Formula & Symmetry & Case & Functional & Remark & Calculated bandgap [eV] & observed \\
\hline
HfMgTi2Bi2 & I4mm & - & GGA-PBEsol & - & 0.00 & - \\
tetragonal ordered CaSn$_{0.5}$Ge$_{0.5}$O$_{3}$ & I4/m & - & GW (G₀W₀@PBEsol) & - & 3.98 & - \\
rhombohedral ordered CoGa$_{0.75}$Al$_{0.25}$ & R-3m & under 4.5 GPa pressure & r2SCAN meta-GGA & - & 0.00 & - \\
tetragonal SrMgTi$_{2}$N$_{4}$ & P4mm & - & r2SCAN-L & - & 1.02 & - \\
tetragonal ordered HfTaTe$_{0.25}$Se$_{0.75}$ & I4mm & - & r2SCAN+rVV10+SOC & - & 0.00 & - \\
SrHgSn2 & Cmcm & - & DFT-LDA & - & 0.00 & - \\
B1 cadmium(II) oxide & - & +1.6% (001) biaxial strain, out-of-plane dimension fixed & HSE06 hybrid DFT & doubtful & 0.75 & unstrained CdO (rocksalt, Fm-3m): band gap 0.84 eV (300 K, indirect) \\
trigonal Rb$_{3}$Cs$_{3}$Cd$_{6}$AsP$_{5}$ & P31m & - & SCAN & - & 0.43 & - \\
cubic La$_{6}$In$_{2}$N & Fm-3m & - & PBEsol+SOC & - & 0.00 & - \\
tetragonal Cu$_{2}$CdSnTe$_{4}$ & I-42m & (110) biaxial strain, ε = -1.2% & B3PW91 & - & 0.92 & - \\
monoclinic La$_{6}$Sb$_{3}$PSe$_{2}$ & C2/m & - & HSE06 hybrid DFT & - & 0.00 & - \\
triclinic C$_{10}$H$_{8}$Br$_{2}$Cl$_{2}$N$_{2}$Pd & P-1 & under 1 GPa pressure & DFT-LDA & - & 2.39 & - \\